DFT results

Calculations on Pt2PdNi6 intermetallic [P4_2/mnm, No. 136] with PBEsol yield a formation energy from the elements of 0.0 eV/atom. Calculations on TiV2Ge2 [P4/mbm] with r2SCAN+rVV10 (remark: doubtful: it includes the strain energy of another functional's geometry) yield a formation energy from the elements of -0.4 eV/atom. Calculations on Ca6CuPtAu intermetallic [P312, No. 149] with LDA (remark: doubtful: it includes the strain energy of another functional's geometry) yield a formation energy from the elements of -0.4 eV/atom. Calculations on V2Ir3Zn [P4/mmm] with optB88-vdW (remark: doubtful: it includes the strain energy of another functional's geometry) yield a formation energy from the elements of -0.4 eV/atom. Calculations on Ba5Cd6 intermetallic [P-6m2, No. 187] with r²SCAN yield a formation energy from the elements of -0.3 eV/atom. With LDA, we obtain for Sc2Co2Si (scandium cobalt silicide) [Immm, No. 71] (remark: doubtful: it includes the strain energy of another functional's geometry) a formation energy from the elements of -0.6 eV/atom. Calculations on Cs5AuAsP [R3m, No. 160] with PET-OMAD-S (machine-learned potential) yield a formation energy from the elements of -0.4 eV/atom. Calculations on IrGa4Al intermetallic [I4/mcm, No. 140] with PBEsol yield a formation energy from the elements of -0.3 eV/atom.